## a-InGaZnO4, O atom (bonded to 1 In, 1 Ga and 2 Zn at 1.86 to 2.23 Å), pristine structure from quench run 5
HSE06 on r2SCAN geometries results
remark: such values missed their lab check; a learned potential made the glass
quadrupole coupling C_Q of ¹⁷O: -1.93 MHz